Calculated properties

formula; symmetry; functional; calculated bandgap energy [eV]
ordered CsCd0.5Hg0.5Cl3; Fm-3m, #225; PW91; 0.45